Simulation summary

compound  symmetry  functional  remark  result
VOF2  No. 9  r²SCAN+U+rVV10  -  volume 12 Å³/atom
Mn3Cr2S6  No. 164  a learned potential, which relaxed it where DFT didn't  -  volume, as a learned potential alone relaxes it 17.56 Å³ per atom; formation energy, as a learned potential alone relaxes it -0.954 eV per atom; energy above rivals, as a learned potential alone relaxes it 86 meV per atom
VPdBe  No. 62  DFT (r2SCAN)  -  density 7.57 g/cm³; energy above competing phases 135 meV/atom; cohesive energy 4.44 eV/atom; states at Fermi level 0.55 per eV per atom
LiMn3O6  No. 8  r²SCAN+U  -  formation energy -2.0 eV/atom
Tl2NiPdF6  No. 123  r²SCAN+U  -  density 7.70 g/cm³; energy above competing phases 9 meV/atom
VN  No. 194  DFT (r2SCAN)  -  largest atomic moment 0.90 μB; magnetisation 0.00 T; size of the spin polarisation at Fermi level 0.0 %; lead of parallel spins over the best other order -44 meV per magnetic atom
MgFe4TiO8  No. 12  r²SCAN+U  -  density 4.67 g/cm³; energy above competing phases 16 meV/atom
K2PtAs2  Cmcm  r²SCAN+rVV10  -  density 5.15 g/cm³; cohesive energy 3.41 eV/atom
Na2PdBr5  No. 1  r²SCAN+rVV10  -  density 4.14 g/cm³; energy above competing phases 50 meV/atom; cohesive energy 2.79 eV/atom
Mg(NO3)2  No. 122  DFT-PBE  -  calculated least direct gap 3.81 eV
La2Fe3O6(BO3)2  No. 148  DFT (r2SCAN)  -  volume 12 Å³/atom
W3Se4  No. 148  r²SCAN+D4  -  density 9.60 g/cm³; energy above competing phases 152 meV/atom; states at Fermi level 0.54 per eV per atom
Ag2Cr3(P2S6)S4  No. 5  r²SCAN+rVV10  the magnetic order is undecided  net magnetic moment 0.1 μB/atom
Cu2MoSe4  No. 121  optB86b-vdW  -  net magnetic moment 0.0 μB/atom
La3BN4  No. 62  r²SCANh  -  calculated least direct gap 1.29 eV; density 6.50 g/cm³; energy above competing phases 9 meV/atom
Ca2Hf3O8  No. 166  hybrid DFT (HSE06)  -  volume 14 Å³/atom